Calculated properties

Calculations on La₂BiSb [R-3m] with HSE06 yield a theoretical band-gap energy of 0.0 eV.